With HSE06, we obtain for Ag substituting for Co in L12 TaCo3 (Pm-3m) (1 in 24) a DOS near EF (about ±0.4 eV) of 0.396 states/eV per atom.